With r2SCAN, we obtain for TlTaTi$_{2}$ (space group Cmcm, orthorhombic) a magnetization M of 0.0 μ_B/atom.